Simulation summary

## the reaction SiCl4* → SiCl3* + Cl* on Si-terminated TaSi2(10-12) precovered with 15.7 F per nm², 1.53 nm² cell
harmonic transition-state theory on RPBE//rev-vdW-DF2 results
remark: the surface itself rearranges; the layer rearranges into a lower form than its reference; the layer has a lower arrangement that the search missed; the barrier may be far too high, as the path may not begin at the reactant's lowest pose; counts from the reactant's rearranged layer; the top may be too high, as its layer is in a higher form than the reactant's; the search may have missed a lower arrangement of the layer; may include a further rebuilding of the surface; may be too fast, as any rise to the separated fragments isn't counted; the reactant is unbound in this method, so this means little
log10 of the forward rate constant in s⁻¹ at 200 °C: -20.6
log10 of the forward rate constant in s⁻¹ at 300 °C: -14.9
log10 of the forward rate constant in s⁻¹ at 400 °C: -10.9

## the reaction CH3OH* → CH3O* + H* on Mo(321) precovered with 2.7 CH2CHCH2 per nm², 1.11 nm² cell
harmonic transition-state theory on rev-vdW-DF2 results
remark: this method missed its lab check on clean surfaces' barriers
log10 of the forward rate constant in s⁻¹ at 200 °C: 12.8
log10 of the forward rate constant in s⁻¹ at 300 °C: 12.9
log10 of the forward rate constant in s⁻¹ at 400 °C: 12.9

## RuOF4* dissociation to RuF4* + O* on O/Ru(0001) with an initial coverage of 9.8 O atoms/nm², 1.02 nm² surface supercell
harmonic transition-state theory on rev-vdW-DF2 results
remark: this method missed its lab check on clean surfaces' barriers; the layer rearranges into a higher form than its reference, and a lower one may exist; may be too fast, as any rise to the separated fragments isn't counted
log10 of the forward rate constant in s⁻¹ at 200 °C: 7.9
log10 of the forward rate constant in s⁻¹ at 300 °C: 8.7
log10 of the forward rate constant in s⁻¹ at 400 °C: 9.3

## reaction of adsorbed cyclo[CCCH2CHCCHCHCH] with adsorbed O to adsorbed cyclo[CCCHCHCCHCHCH] and OH on Rh(100)
harmonic transition-state theory on rev-vdW-DF2 results
remark: this method missed its lab check on barriers
log10 of the site-normalized forward rate constant in s⁻¹ at unit coverages, 200 °C: 2.0
log10 of the site-normalized forward rate constant in s⁻¹ at unit coverages, 300 °C: 3.8
log10 of the site-normalized forward rate constant in s⁻¹ at unit coverages, 400 °C: 5.1
log10 of the reverse reaction rate per site in s⁻¹ at unit coverages and 300 °C: 4.6

## reaction AlH3(N(CH3)3)* → AlH3* + N(CH3)3* on Al/Ni-terminated NiAl(110) precovered with 3.0 (EtCp) per nm², 1.64 nm² surface supercell
harmonic transition-state theory on RPBE//rev-vdW-DF2 results
remark: the layer rearranges into a higher form than its reference, and a lower one may exist; only an estimate, as no saddle converged; may be too fast, as any rise to the separated fragments isn't counted
log10 of the forward rate constant in s⁻¹ at 200 °C: 2.0
log10 of the forward rate constant in s⁻¹ at 300 °C: 3.7
log10 of the forward rate constant in s⁻¹ at 400 °C: 4.9

## the reaction C2H6* → 2 CH3* on Al-terminated Ni2Al3(10-11)
harmonic transition-state theory on r²SCAN+rVV10//rev-vdW-DF2 results
remark: the same calculation in rev-vdW-DF2 missed its lab check on barriers
log10 of the forward rate constant in s⁻¹ at 200 °C: -9.3
log10 of the forward rate constant in s⁻¹ at 300 °C: -5.5
log10 of the forward rate constant in s⁻¹ at 400 °C: -2.7
log10 of the reverse reaction rate per site in s⁻¹ at unit coverages and 300 °C: -14.2
log10 of the reactive uptake coefficient per gas-surface collision at T = 300 °C: -17.3

## SiH(CH3)3(a) → SiH(CH3)2(a) + CH3(a) on fluorine-precovered iridium (111) at 11.6 F nm⁻², 1.03 nm² surface supercell
harmonic transition-state theory on r²SCAN+rVV10//rev-vdW-DF2 results
remark: the same calculation in rev-vdW-DF2 missed its lab check on clean surfaces' barriers; an adsorbed state may be short-lived; only an estimate, as no saddle converged; may be too fast, as any rise to the separated fragments isn't counted
log10 of the forward rate constant in s⁻¹ at 200 °C: 6.5
log10 of the forward rate constant in s⁻¹ at 300 °C: 7.2
log10 of the forward rate constant in s⁻¹ at 400 °C: 7.8

## reaction SiH3CH3* → CH3* + SiH3* on Si-terminated C54-TiSi2(111) precovered with 17.6 Ti per nm², 1.36 nm² surface supercell
harmonic transition-state theory on rev-vdW-DF2 results
remark: this method missed its lab check on clean surfaces' barriers; the program warned about an electronic state; an adsorbed state may be short-lived; it may split as it lands; the barrier may be far too high, as the path may not begin at the reactant's lowest pose; the path may rise further; only an estimate, as no saddle converged; further bonds break past the saddle
log10 of the forward rate constant in s⁻¹ at 200 °C: -5.3
log10 of the forward rate constant in s⁻¹ at 300 °C: -1.9
log10 of the forward rate constant in s⁻¹ at 400 °C: 0.5

## surface step CH3N(CH2)CH2CH(CH3)O* → CH3NCH2CH(CH3)O* + CH2* on aluminum/copper-terminated θ-CuAl2(101)
harmonic transition-state theory on RPBE//rev-vdW-DF2 results
remark: the surface itself rearranges
log10 of the forward rate constant in s⁻¹ at 200 °C: 1.7
log10 of the forward rate constant in s⁻¹ at 300 °C: 3.8
log10 of the forward rate constant in s⁻¹ at 400 °C: 5.3

## conversion of adsorbed Hf(NH2)Cl2 to adsorbed Hf(HCl)(NH)Cl on the Hf/N-terminated HfN(100) surface
harmonic transition-state theory on r²SCAN+rVV10//rev-vdW-DF2 results
remark: the same calculation in rev-vdW-DF2 missed its lab check on barriers; the path's real top is probably higher; only an estimate, as no saddle converged
log10 of the forward rate constant in s⁻¹ at 200 °C: -9.6
log10 of the forward rate constant in s⁻¹ at 300 °C: -5.3
log10 of the forward rate constant in s⁻¹ at 400 °C: -2.3
log10 of the reverse rate coefficient in s⁻¹ at 300 °C: 12.6

## surface reaction Co(CH2CHCH2)(CO)3* → Co(CH2CHCH)(CO)3* + H* on silicon-terminated CoSi2(111) precovered with 2.7 N(CH3)2/nm², 1.49 nm² surface supercell
harmonic transition-state theory on optB88-vdW//rev-vdW-DF2 results
remark: the same calculation in rev-vdW-DF2 missed its lab check on clean surfaces' barriers; may be too fast, as any rise to the separated fragments isn't counted
log10 of the forward rate constant in s⁻¹ at 200 °C: 8.4
log10 of the forward rate constant in s⁻¹ at 300 °C: 9.0
log10 of the forward rate constant in s⁻¹ at 400 °C: 9.4

## reaction PH* → H* + P* on Al/Cu-terminated η2-CuAl(001) (axes b < c < a)
harmonic transition-state theory on rev-vdW-DF2 results
remark: this method missed its lab check on barriers
log10 of the forward rate constant in s⁻¹ at 200 °C: 8.5
log10 of the forward rate constant in s⁻¹ at 300 °C: 9.3
log10 of the forward rate constant in s⁻¹ at 400 °C: 9.9
log10 of the reverse reaction rate per site in s⁻¹ at unit coverages and 300 °C: 4.9

## bond cleavage in MoOCl4* forming MoOCl3* + Cl* on Si-terminated tetragonal MoSi2(112) after preadsorption of 6.5 Cl atoms nm⁻², 1.24 nm² surface supercell
harmonic transition-state theory on optB88-vdW//rev-vdW-DF2 results
remark: the same calculation in rev-vdW-DF2 missed its lab check on clean surfaces' barriers; the surface itself rearranges; the layer rearranges into a higher form than its reference, and a lower one may exist; an adsorbed state may be short-lived; the saddle has no imaginary mode on a rigid slab; may include a further rebuilding of the surface; may be too fast, as any rise to the separated fragments isn't counted
log10 of the forward rate constant in s⁻¹ at 200 °C: 1.3
log10 of the forward rate constant in s⁻¹ at 300 °C: 2.8
log10 of the forward rate constant in s⁻¹ at 400 °C: 3.9

## reaction ScCp2Cl* → ScCpCl* + (Cp)* on Al/Sc-terminated Al3Sc(111) precovered with 15.3 Al per nm², 2.03 nm² surface supercell
harmonic transition-state theory on rev-vdW-DF2 results
remark: this method missed its lab check on clean surfaces' barriers; the surface itself rearranges; the layer rearranges into a higher form than its reference, and a lower one may exist; only an estimate, as no saddle converged; may be too fast, as any rise to the separated fragments isn't counted; DFT didn't follow the whole path
log10 of the forward rate constant in s⁻¹ at 200 °C: 1.2
log10 of the forward rate constant in s⁻¹ at 300 °C: 3.2
log10 of the forward rate constant in s⁻¹ at 400 °C: 4.7
log10 of the reactive uptake coefficient per gas-surface collision at T = 300 °C: -0.3

## SiH2Cl2* → SiH2Cl* + Cl* on Ni/Si-terminated NiSi(111) with 1.9 Me-amd per nm², 1.54 nm² cell, Me-amd: N,N'-dimethylacetamidinate
harmonic transition-state theory on r²SCAN+rVV10//rev-vdW-DF2 results
remark: the same calculation in rev-vdW-DF2 missed its lab check on clean surfaces' barriers; an adsorbed state may be short-lived; the search may have missed a lower arrangement of the layer; getting through the layer probably has a higher barrier; an earlier saddle may be higher
log10 of the forward rate constant in s⁻¹ at 200 °C: 13.0
log10 of the forward rate constant in s⁻¹ at 300 °C: 12.7
log10 of the forward rate constant in s⁻¹ at 400 °C: 12.5

## reaction Zr(cyclo[C(CH2)CHCHCHCH])(CH3O)(MeCp)(CH3)* → Zr(CH3O)(MeCp)(CH3)* + cyclo[C(CH2)CHCHCHCH]* on Si-terminated ZrSi2(021) (axes c < a < b)
harmonic transition-state theory on optB88-vdW//rev-vdW-DF2 results
remark: the same calculation in rev-vdW-DF2 missed its lab check on barriers
log10 of the forward rate constant in s⁻¹ at 200 °C: -1.9
log10 of the forward rate constant in s⁻¹ at 300 °C: 0.7
log10 of the forward rate constant in s⁻¹ at 400 °C: 2.5
log10 of the reverse reaction rate per site in s⁻¹ at unit coverages and 300 °C: -6.3

## surface step Al(Me-amd)* → Al* + Me-amd* on the mixed Al/Ru-terminated RuAl(110) surface, Me-amd: N,N'-dimethylacetamidinate
harmonic transition-state theory on rev-vdW-DF2 results
remark: this method missed its lab check on barriers; DFT didn't follow the whole path
log10 of the forward rate constant in s⁻¹ at 200 °C: 2.9
log10 of the forward rate constant in s⁻¹ at 300 °C: 4.1
log10 of the forward rate constant in s⁻¹ at 400 °C: 5.0
log10 of the reverse reaction rate per site in s⁻¹ at unit coverages and 300 °C: 8.0

## IrCl3* → IrCl2* + Cl* on Si-terminated IrSi(011) (b < a < c) with 8.3 I nm⁻² preadsorbed, 1.57 nm² surface supercell
harmonic transition-state theory on RPBE//rev-vdW-DF2 results
remark: the layer rearranges into a higher form than its reference, and a lower one may exist; it may split as it lands; only an estimate, as no saddle converged; may be too fast, as any rise to the separated fragments isn't counted
log10 of the forward rate constant in s⁻¹ at 200 °C: 9.2
log10 of the forward rate constant in s⁻¹ at 300 °C: 9.8
log10 of the forward rate constant in s⁻¹ at 400 °C: 10.2